DFT results

Q: What does GAM give for Y6Ir4AgAu in I4/mmm?
A: The V/N is 22.0 Å³/atom.